Calculated properties

Compound; Symmetry; Functional; Result
YMnAl5 intermetallic; #123; r²SCAN; average volume per atom 18.2 Å^3/atom
lanthanum rhodium zinc silicide (La2Rh3ZnSi4); #115; r²SCAN; maximum ρλ over the transport axes 32.6 ×10⁻¹⁶ Ω m²